Computed values

With r2SCAN, we obtain for Al_Ni in Ni2KSe2 (space group I4/mmm, No. 139) (site fraction 1/10) a N(E) within ~0.4 eV of EF of 0.911 states/eV per atom.
With PET-OMat-S (machine-learned potential), we obtain for BaSrZrMnO6 (space group Pmmm) (remark: not the ground state) a volume of 13.5 Å³/atom.
Calculations on H4FeMnO4 (space group P2/m, No. 10) with LDA (remark: not the ground state) yield a theoretical band gap of 0.00 eV.
With PBE, we obtain for the PdTiGe (10-10) surface (space group P-62m, No. 189) (3.8 Å slab) (remark: doubtful: it includes the strain energy of another functional's geometry) a surface energy σ of 1.58 J m⁻².